Simulation summary

AsBiCd$_{2}$KNa (Imm2, orthorhombic) | LAK (remark: doubtful: it includes the strain energy of another functional's geometry) | energy of mixing from KNaCd2Bi2 and KNaCd2As2 in the P4mm structure 19.89 meV/atom